[DFT (r2SCAN)] dipotassium hexafluorostannate (K₂SnF₆) (#164): electronic permittivity = 2.06, lowest optical vibration at Γ = -23 cm⁻¹, highest vibration at Γ, with the longitudinal shift = 600 cm⁻¹